DFT results

With DFT-PBEsol, we obtain for a free-standing 0.2 nm thick (0001) film of cobalt in P6<sub>3</sub>/mmc, #194 (1-atom-thick layer) a largest atomic magnetic moment of 1.92 μB and a net sum of the atomic magnetic moments (per 1-atom cell) of 1.92 μB.